crystal; symmetry; functional; shear modulus [GPa]; Young's modulus [GPa]
NbW15Rh48; Fmm2; r²SCAN; 147; 381
Ti5Si2Sb; I4/mcm; r²SCAN; 88; 218
Zr5TaN6; C2/m; r²SCAN; 155; 392
Nd2TcN3; Immm; r²SCAN; 107; 266
AgHf8Zr7O32; P1; r²SCAN; 104; 268
In2SbTe3; Immm; r2SCAN+rVV10; 20; 53
InGaAsP; R3m; r2SCAN+rVV10; 38; 97
Fe3B2; Cmmm; r²SCAN; 146; 357
BaErCuS3; Cmcm; r²SCAN; 33; 85
AgAlSiSe4; I-4; r2SCAN+rVV10; 17; 44
In16OsNb15O48; R3; r2SCAN+rVV10; 24; 62
Mg3O(OH)4; P-3m1; r2SCAN+rVV10; 45; 109
Sc3SiSe2; C2/c; r²SCAN; 57; 140
CaZnGa3; I-4m2; r2SCAN+rVV10; 47; 116
BaGe2O5; Cmce; r2SCAN+rVV10; 67; 171
Ca3HgN; Pm-3m; PBEsol; 36; 88
ScZn2Ge2; P-3m1; r²SCAN; 24; 67
Ba3Sc2O5Te; P4/mmm; r²SCAN; 48; 120
Mn2FeSi; F-43m; r²SCAN; 100; 241
Sr2NiTeO6; P21/c; r2SCAN+U; 61; 159
SrBi16Ni7O48; C2/m; r2SCAN+U; 61; 160
LiSc3Ru2; P-3m1; r²SCAN; 42; 112
HfTi3; P63/mmc; r²SCAN; 53; 138
Ca2Zn(PO4)2; P-1; r²SCAN; 26.3; 70.5
Ho4Sb3; I-43d; r²SCAN; 34; 88
YHf3N4; P63/mmc; PBEsol; 163; 401
La4Au; I4/m; PBEsol; 17; 43
CsGeTaS5; P-1; r²SCAN; 10; 26
Ag2ZnGeTeS3; Cm; r²SCAN; 19; 50
Zn3SeS2; Imm2; r²SCAN; 34; 88
Ag2BeSnTe4; I-42m; r2SCAN+rVV10; 16; 43
Ca2Ir2Si; C2/c; r²SCAN; 44; 115